Within r²SCAN+rVV10, the ligand transfer F* + SiI4 → I* + SiFI3, which hands I to a top Li atom (originally bonded to 5 F) on LiF(100) surface (1.18 nm² surface cell) (remark: the product has a lower form) is found to have a product-state length of the new I-Li bond of 2.72 Å.